HSE06 with spin-orbit coupling where it matters, over all directions predicts that tetragonal Sr$_2$CaTi$_3$O$_9$ (P4/mmm, no. 123) (carriers: electrons) has a mean electron mass of 0.67 electron masses.
r2SCAN meta-GGA gives monoclinic CaNi$_3$P$_2$ (C2/m, no. 12) a density of 5.75 g/cm³, an energy above competing phases of 10 meV/atom, a cohesive energy of 4.63 eV/atom and a states at Fermi level of 0.54 per eV per atom.